compound; system; functional; remark; result
amorphous indium gallium oxide with an atomic In:Ga ratio of 1:1; "Ga atom (with a share of the trapped electrons; neighbours O at 1.91, 1.93 and 1.98 Å; nearest metal Ga at 2.45 Å; 2.26 Å from the defect) at an O vacancy holding one H (charge -1; as H on metal; the missing O was bonded to 2 In and 2 Ga; nearest metals Ga at 2.3 Å, In at 2.3 Å, Ga at 2.5 Å, In at 2.7 Å and Ga at 2.8 Å)"; LAK on r²SCAN geometries; "such values missed their lab check; a learned potential made the glass; it may ionize in a larger cell; metals trap two of the electrons, and in HSE06 such forms are almost never as stable as charge +1"; "⁷¹Ga NMR quadrupolar coupling parameter C_Q -29.9 MHz; η (EFG) 0.31"
(0001) surface of β-Si₃N₄ bearing 6.0 NH₂ and 6.0 NH per square nanometer; band of the antisymmetric N-H stretch of weakly hydrogen-bonded NH2 bonded to Hf and Si (one mode per cell) at the reacting site after the step N-H* + HfBr4 → N-HfBr3* + HBr, supercell cross-section 1.5 nm²; r²SCAN+rVV10; "such values missed their lab check in r2SCAN+rVV10; the product may have lower forms"; "harmonic frequency ω 3528 cm⁻¹; ν̃_harm with H replaced by ²H 2601 cm⁻¹"